Calculated properties

[r2SCAN+D3(BJ)] V2WS4Te2 (P3m1), on the lattice of Ta2WS4Te2: magnetic moment = 0.24 μB per atom
[PBEsol+SOC] gadolinium yttrium oxide GdYO4 (Cm), on the lattice of LuYO4: magnetic moment = 1.16 μB per atom
[HSE06+D3(BJ)] VSeS (Pm), spins alternating (001) planes: magnetic moment = 0.02 μB per atom
[vdW-DF-cx] BaFeRhO6 (P312), at 1.5 GPa (remark: doubtful): magnetic moment = 0.12 μB per atom
[rMS-RPBEl] thallium cadmium chromium iodide TlCdCrI6 (P312): magnetic moment = 0.33 μB per atom
[GGA-PBEsol] americium oxychloride (AmOCl), two-dimensional structure: magnetic moment = 2.00 μB per atom
[TASK] neptunium ruthenium germanide NpRu2Ge2 (I4/mmm): magnetic moment = 0.78 μB per atom
[GGA-PBEsol] tetragonal strontium nickel tungstate, +1% uniaxial strain along [001]: magnetic moment = 0.20 μB per atom
[HSE06] titanium niobium vanadium oxide Ti2NbVO8 (P2/m), +1.5% biaxial strain in the (001) plane, other dimensions held: magnetic moment = 0.17 μB per atom
[LDA] MnCo2Pb intermetallic (Fm-3m), +1.5% uniaxial strain along [001], other dimensions held: magnetic moment = 1.27 μB per atom
[optB86b-vdW] rhombohedral chromium(III) selenide (R-3), -3% biaxial strain in the (0001) plane: magnetic moment = 1.19 μB per atom
[GGA-PBEsol] vanadium chromium gallium oxide VCr2GaO6 (R3) (remark: not the ground state): magnetic moment = 0.80 μB per atom
[v2-sregTM] AlB2-type plutonium diboride (P6/mmm), +1% uniaxial strain along [0001] (remark: not the ground state): magnetic moment = 1.26 μB per atom
[HISS] FePd8Cu2 intermetallic (C2/m), +2% biaxial strain in the (001) plane: magnetic moment = 0.51 μB per atom
[MS-B86bl] FeIr3 intermetallic (Pm-3m): magnetic moment = 0.83 μB per atom
[GGA-PBEsol] Rh3Co4Ni intermetallic (Pm), +4.5% shear strain between [100] and [010]: magnetic moment = 1.06 μB per atom
[GGA-PBEsol] TaMnSe5 (P21/m) (remark: not the ground state): magnetic moment = 0.53 μB per atom
[HISS] Ti2Cu3 (I4/mmm), +1.5% shear strain between [001] and [100]: magnetic moment = 0.39 μB per atom
[GGA-PBEsol] MnFe11Ir4 intermetallic (Pm-3m), +0.8% biaxial strain in the (001) plane: magnetic moment = 2.13 μB per atom
[vdW-DF2] CoFe3PtNi intermetallic (Pm): magnetic moment = 1.77 μB per atom
[r²SCAN] MnFe2Pt2Pd5 intermetallic (P4mm), -2.4% biaxial strain in the (001) plane: magnetic moment = 1.22 μB per atom
[HSE06] ZnIrF6 (R-3): magnetic moment = 0.12 μB per atom
[GGA-PBEsol] B2 MnPd (Pm-3m) (remark: not the ground state): magnetic moment = 2.19 μB per atom
[GGA-PBEsol] iron nickel platinum germanide Fe2NiPtGe8 (Immm), on the lattice of Fe2CoNiGe8: magnetic moment = 0.13 μB per atom
[BLYP] lanthanum manganese silicide LaMnSi (P4/nmm): magnetic moment = 0.59 μB per atom; vs experimental value: saturation moment per atom 0.08 μB (PbFCl type)
[GGA-PBEsol] uranium platinum boride UPt4B (P6/mmm): magnetic moment = 0.35 μB per atom
[GGA-PBEsol] uranium cobalt silicide U2Co3Si (P63/mmc): magnetic moment = 0.04 μB per atom
[r2SCAN+rVV10] HgFeRh4Al2 intermetallic (P4/mmm): magnetic moment = 0.57 μB per atom
[LDA+SOC] MnCu2Ga intermetallic (P4/mmm) (remark: not the ground state): magnetic moment = 0.65 μB per atom
[optPBE-vdW] Ag2FeCuP2O8 (P-4), +3% uniaxial strain along [001], other dimensions held: magnetic moment = 0.31 μB per atom
[r2SCAN+rVV10] W2V2STe7 (P3m1), -2% biaxial strain in the (0001) plane: magnetic moment = 0.16 μB per atom
[LDA] trinickel silicide (Ni3Si) (Fm-3m), on the lattice of Mn3Si: magnetic moment = 0.00 μB per atom